DFT results

Compound	Space group	System	Functional	Remark	Result
amorphous Si3N4 with surface densities of 4.3 NH2 and 4.3 NH per nm²	-	reaction Mo(C6H6)2 → Mo(C6H6)* + C6H6 at a full inhibitor layer of acetic acid (bound by AcOH + NH2* → C2H3O2* + NH3; 4.3 per nm²), A = 1.16 nm² per cell	HSE06-D3(BJ)//r2SCAN+rVV10	not checked against measurements; from a constrained structure, not a true saddle; its edge-sharing tetrahedra may be unusually reactive; one patch of a glass that a learned potential made; the slab has a lower form; the true top may be higher	activation barrier from the adsorbed state 1.30 eV
the gas-phase reaction AgI → Ag + I	-	-	CCSD(T)//PBE0-D3(BJ)	-	DH_298 (bond dissociation enthalpy) 231.0 kJ/mol
adsorbed PF3 on Si-terminated Mo3Si(110)	-	-	RPBE//rev-vdW-DF2	the same calculation in rev-vdW-DF2 missed its lab check on binding energies	harmonic ΔG_ads at 200 °C, 10 Pa 0.41 eV; harmonic ΔG_ads at 300 °C, 10 Pa 0.66 eV; harmonic ΔG_ads at 400 °C, 10 Pa 0.90 eV
gaseous SiF3(OSiH3)⁺	-	doublet, cation of: trifluoro(siloxy)silane	ωB97X-D3(BJ)	-	centre-to-ligand Si–F distance 1.555 angstrom; centre-to-ligand Si–O distance 1.662 angstrom; smallest F-Si-F angle (at the central atom) 112 degrees; largest F-Si-F angle (at the central atom) 113 degrees; smallest F-Si-O angle (at the central atom) 106 degrees; largest F-Si-O angle (at the central atom) 107 degrees
4H-SiC	P63mc	Sn on C's site, 4H polytype, hexagonal (h) C site, charge +1, 1 unpaired electron, no free-carrier scattering, 1e20 defects/cm³	HSE06 (partly with r2SCAN force constants) + T-matrix and Boltzmann transport	the same calculation in r2SCAN missed its lab check on dopants that give free carriers; the defect's scattering is probably a little low; leaves out scattering by the defect's spin or reorientation; rough, as its electronic state depends on the k-points	mean defect scattering rate of 2 THz phonons 3.9 ns⁻¹; mean defect scattering rate of 3 THz phonons 99 ns⁻¹; mean defect scattering rate of 4 THz phonons 550 ns⁻¹; mean defect scattering rate of 6 THz phonons 170 ns⁻¹; mean defect scattering rate of 8 THz phonons 200 ns⁻¹; mean defect scattering rate of 12 THz phonons 140 ns⁻¹
wurtzite AlN with Zn on 6.25% of the cation sites and compensating vacancies on 2.08% of the N sites	-	stress-free, one quasi-random Al45Zn3N47 cell	r2SCAN+rVV10	this method missed its lab check	ε∞ perpendicular to c 4.33; out-of-plane optical dielectric constant (parallel to c) 4.59
O-doped InP (F-43m, 6.25% of P sites substituted, 1.2×10²¹ cm⁻³)	-	neutral dopants in a periodic supercell, lattice constants fixed at the undoped r2SCAN+rVV10 values, without SOC	HSE06 on r2SCAN geometries	not checked against measurements; its carriers are neither clearly free nor bound	ΔE_VBM (doped minus undoped, host cores aligned) -0.123 eV; Bloch character retained by the valence band edge 88 %; proportion of the VBM wavefunction residing on O 1.7 %
a-Ga-Zn-O (cation ratio Ga:Zn = 2:1)	-	Ga atom (bonded to 5 O; 3.57 Å from the defect) at an O vacancy (charge 0; the missing O was bonded to 3 Ga; nearest metals Ga at 1.6 Å, Ga at 1.7 Å, Ga at 2.4 Å, Ga at 2.8 Å and Zn at 3.1 Å)	LAK on r2SCAN geometries	such values missed their lab check; a learned potential made the glass; includes a lasting rearrangement of the glass	⁷¹Ga quadrupole coupling C_Q (eQV_zz/h) 13.3 MHz
H-loss channel forming CN⁻ in DEA to gaseous HCN	-	parent molecule: hydrogen cyanide	r2SCAN-D4//ωB97X-D3(BJ)	not checked against measurements	Eth (thermochemical, 0 K) 1.53 eV
C2H5 adsorbed on hydroxylated α-Al2O3(0001), with 15.3 bridging OH per nm²	-	coverage 0.73 per nm², intact	RPBE-D3//r2SCAN+rVV10	not checked against measurements	adsorption energy (negative if bound) -0.34 eV
methylated amorphous SiO2 as a model for SiOCH, with 2.8 Si–CH3 nm⁻² and 1.4 OH nm⁻²	-	reaction O-H* + Si(nPr)Cl3 → O-Si(nPr)Cl2* + HCl (Si(nPr)Cl3 = trichloro(propyl)silane), A = 1.45 nm² per cell	r2SCAN+rVV10	not checked against measurements; one patch of a glass that a learned potential made; the slab may have a lower form	ΔE_rxn (separated reactants → adsorbed products) -0.88 eV; overall reaction energy, separated reactants to separated products -0.58 eV; desorption energy of the gaseous by-product 0.30 eV
face-centered cubic Ir	-	Fe_Ir defect	DFT (r2SCAN)	the same calculation in PBEsol missed its lab check	relaxation volume -1.5 Å3; strain derivative of the formation energy under tensile biaxial strain in the (111) plane 51 meV/%; strain derivative of the defect formation energy under uniaxial tension along [100] 15 meV/%
amorphous In-Ga-Zn oxide (In:Ga:Zn = 2:1:1)	-	O atom (bonded to 1 In and 2 Ga at 1.89 to 2.05 Å), defect-free, quenched sample 4	r2SCAN with semicore states	such values missed their lab check; a learned potential made the glass	¹⁷O quadrupole coupling constant (C_Q) 3.88 MHz
slab model of the orthorhombic Pca21 Hf0.5Zr0.5O2 (111) surface (free-standing, 8 cation layers)	-	polar axis c, Hf and Zr in alternate planes, in-plane lattice relaxed, with areas as cut, bare	r2SCAN+rVV10	not checked against measurements; includes the effect of the field from its faces' net charge	energy gained by relaxing the in-plane lattice 2.4 meV per cation
amorphous InGaZnO4 with 6.9 OH groups/nm²	-	I atom (bonded to Si; accepting an H bond from O) of intact adsorbed SiH2I2, surface concentration Γ = 0.86 nm⁻²	HSE06 ΔSCF on r2SCAN+rVV10 geometries	not checked against measurements; one small patch, and a learned potential made the glass; the surface is metastable, as it has a lower form; at best metastable, as a reacted form is lower	I 3d5/2 binding energy shift relative to I bonded to Si in gas-phase SiH2I2 -1.17 eV
F_O in amorphous In-Ga-Zn-O (In:Ga:Zn = 2:3:1)	-	O site, original bond lengths 1.87 Å (Ga), 2.12 Å (In), 2.14 Å (In), Fermi energy at the CBM, relative to ½F2 and ½O2	DFT (r2SCAN)	a learned potential made the glass; not checked against measurements; one site in one model; in a larger cell the conduction band may take its electrons; includes a lasting rearrangement of the glass	E_f (q = -1) -0.41 eV
Cl adatom on Ni(111)	-	-	optB88-vdW//rev-vdW-DF2	the same calculation in rev-vdW-DF2 missed its lab check on binding energies	harmonic ΔG_ads at 200 °C, 10 Pa -2.58 eV; harmonic ΔG_ads at 300 °C, 10 Pa -2.37 eV; harmonic ΔG_ads at 400 °C, 10 Pa -2.17 eV
the reaction SiCl2CH3* → SiClCH3* + Cl* on Si-terminated ZrSi2(021) (axes c < a < b)	-	-	r2SCAN+rVV10//rev-vdW-DF2	not checked against measurements	reaction energy with each species adsorbed separately -0.61 eV
gaseous InF(NH2)2⁺	-	doublet, cation of: diamidofluoroindium	ωB97X-D3(BJ)	-	minimum Hirshfeld spin population on a single amido ligand 0.01; highest net Hirshfeld spin carried by any one amido (NH2) ligand 0.97
iPrOH adsorbed on TiN(111), with a full layer of O in the places of the next N, and H on one O in three	-	adsorbed as the whole molecule, 1.08 per square nanometre	r2SCAN+rVV10	an idealized termination	deformation energy of the surface 0.11 eV; deformation energy of the adsorbate 0.06 eV; adsorbate-surface interaction energy E_int at the adsorbed geometry -1.01 eV; change in nonlocal dispersion energy on adsorption -0.30 eV
SiO2/Si(110) interface	-	Si atom (bonded to 1 O at 1.87 Å and 3 Si at 2.34 to 2.38 Å; 2.5 Å from the defect's centre; 0.8 Å into the Si from the interface) at interstitial H (charge +1; 1.2 Å into the amorphous SiO2 from the interface) in a stack	r2SCAN ΔSCF on HSE06 geometries	atoms' shifts narrowly missed their lab check; one small model of the interface; the frozen core made Si's shifts 12% too large in test molecules	Si 2p chemical shift relative to the same atom in the absence of the defect 0.77 eV
Si(100)-(2×1) with Br-saturated dimers (1 Br on each dimer Si)	-	one impact of a neutral 5 eV H atom, incident along the normal, aimed at a point 0.1 Å from the highest Si atom, on a line that passes 0.77 Å from Br 2.1 Å above the top and 0.10 Å from Si at the top, slab at 0 K, at the moment of the greatest force on the projectile	r2SCAN molecular dynamics	one trajectory, not a mean	force experienced by the projectile 25.3 eV/Å; nearest-neighbour projectile–Br separation dNN 1.05 angstrom; depth of the incident particle beneath the highest host atom (negative when above) -2.08 angstrom
amorphous HfO2 with 6.7 OH per nm²	-	inhibitor layer of hexafluoroacetylacetone (enol) (bound by Hhfac + OH* → C5HO2F6* + H2O), 1.19 nm² cell	ωB97M-V//r2SCAN+rVV10	r2SCAN+rVV10 missed its lab check on layers' densities and losses; one patch of a glass that a learned potential made	coverage-dependent reaction energy per added molecule (0 to 0.8 molecules per nm²) -0.96 eV; coverage-dependent reaction energy per added molecule (0.8 to 1.7 molecules per nm²) -1.05 eV; coverage-dependent reaction energy per added molecule (1.7 to 2.5 molecules per nm²) -0.85 eV; coverage-dependent reaction energy per added molecule (2.5 to 3.3 molecules per nm²) 0.24 eV
gas-phase dissociative ionization e⁻ + SnMe3(OH) → SnMe3 + OH⁺ + 2 e⁻	-	-	r2SCAN-D4//ωB97X-D3(BJ)	not checked against measurements	Eth (thermochemical, 0 K) 16.93 eV